{"compound": "HfZrO4", "space_group": "P21", "system": "P on Zr's site, an ordered alloy", "method": "r2SCAN", "P–O nearest-neighbour bond length for charge +1 [Å]": 1.56, "distance of the P atom from the lattice site, charge +1 [Å]": 0.27, "P–O nearest-neighbour bond length for charge -1 [Å]": 1.66, "distance of the P atom from the lattice site, charge -1 [Å]": 0.58}
{"compound": "monoclinic ZrO2", "space_group": "P21/c", "system": "P on Zr's site", "method": "DD-RSH-CAM", "P–O nearest-neighbour bond length for charge +1 [Å]": 1.51, "distance of the P atom from the lattice site, charge +1 [Å]": 0.70, "P–O nearest-neighbour bond length for charge -1 [Å]": 1.62, "distance of the P atom from the lattice site, charge -1 [Å]": 0.64}
{"compound": "ζ-diniobium pentoxide", "system": "P_O, occupying 4e with 2 Nb neighbours at an average 1.93 Å", "method": "r2SCAN", "P–O nearest-neighbour bond length for charge +7 [Å]": 1.51, "distance of the P atom from the lattice site, charge +7 [Å]": 2.30, "P–O nearest-neighbour bond length for charge +5 [Å]": 1.59, "distance of the P atom from the lattice site, charge +5 [Å]": 1.89, "P–O nearest-neighbour bond length for charge +4 [Å]": 1.59, "distance of the P atom from the lattice site, charge +4 [Å]": 1.91}
{"compound": "rhombohedral lithium metaniobate", "space_group": "R3c", "system": "P_Nb", "method": "DD-RSH-CAM", "remark": "this charge state isn't settled", "P–O nearest-neighbour bond length for charge +4 [Å]": 1.50, "distance of the P atom from the lattice site, charge +4 [Å]": 0.70, "P–O nearest-neighbour bond length for charge +2 [Å]": 1.50, "distance of the P atom from the lattice site, charge +2 [Å]": 0.72, "P–O nearest-neighbour bond length for charge 0 [Å]": 1.50, "distance of the P atom from the lattice site, charge 0 [Å]": 0.58}
{"compound": "β-gallium sesquioxide", "system": "P_O, 4i lattice site, nearest-neighbour shell of 3 Ga atoms, mean separation 1.87 Å", "method": "DD-RSH-CAM", "P–O nearest-neighbour bond length for charge +5 [Å]": 1.57, "distance of the P atom from the lattice site, charge +5 [Å]": 1.38, "P–O nearest-neighbour bond length for charge +1 [Å]": 1.70, "distance of the P atom from the lattice site, charge +1 [Å]": 0.59, "P–Ga nearest-neighbour bond length for charge -1 [Å]": 2.17, "distance of the P atom from the lattice site, charge -1 [Å]": 0.53}
{"compound": "rutile germanium(IV) oxide", "system": "P_i", "method": "HSE06", "P–O nearest-neighbour bond length for charge +5 [Å]": 1.52, "P–O nearest-neighbour bond length for charge +3 [Å]": 1.58}
{"compound": "alpha-tellurium(IV) oxide", "space_group": "P41212", "system": "P_O", "method": "HSE06", "remark": "this charge state isn't settled", "P–O nearest-neighbour bond length for charge +5 [Å]": 1.51, "distance of the P atom from the lattice site, charge +5 [Å]": 1.73, "P–O nearest-neighbour bond length for charge +4 [Å]": 1.51, "distance of the P atom from the lattice site, charge +4 [Å]": 1.86, "P–O nearest-neighbour bond length for charge +2 [Å]": 1.50, "distance of the P atom from the lattice site, charge +2 [Å]": 1.18}
{"compound": "cubic yttrium sesquioxide", "system": "P_i", "method": "HSE06", "P–O nearest-neighbour bond length for charge +5 [Å]": 1.54, "P–O nearest-neighbour bond length for charge +3 [Å]": 1.61, "P–O nearest-neighbour bond length for charge +1 [Å]": 1.65, "P–O nearest-neighbour bond length for charge -1 [Å]": 1.68, "P–Y nearest-neighbour bond length for charge -3 [Å]": 2.47}
{"compound": "zircon-type ZrSiO4", "system": "P_Si", "method": "r2SCAN", "P–O nearest-neighbour bond length for charge 0 [Å]": 1.51, "distance of the P atom from the lattice site, charge 0 [Å]": 0.03, "P–O nearest-neighbour bond length for charge -1 [Å]": 1.56, "distance of the P atom from the lattice site, charge -1 [Å]": 1.09}